At the r2SCAN meta-GGA level, CuInSiTe$_{4}$ (I$\bar{4}$) shows a bulk modulus B$_{0}$ of 32 GPa. At the r2SCAN meta-GGA level, NbS (P$\bar{6}$m2) shows a bulk modulus B$_{0}$ of 189 GPa. At the r2SCAN meta-GGA level, ZrNi$_{2}$Zn$_{3}$ (Imm2) shows a bulk modulus B$_{0}$ of 147 GPa. At the r2SCAN meta-GGA level, Ba$_{2}$NbO$_{4}$ (I4/mmm) shows a bulk modulus B$_{0}$ of 122 GPa. At the r2SCAN+U level, AcFeO$_{3}$ (Pm$\bar{3}$m) shows a bulk modulus B$_{0}$ of 184 GPa. According to r2SCAN+rVV10, Cs$_{2}$Mg$_{3}$Te$_{4}$ (Ibam) has a bulk modulus B$_{0}$ of 20 GPa. According to DFT (PBEsol), Sc$_{2}$NiGe (P2$_{1}$/m) has a bulk modulus B$_{0}$ of 102 GPa. At the r2SCAN+rVV10 level, GeTe$_{2}$ (P2$_{1}$/c) shows a bulk modulus B$_{0}$ of 15 GPa.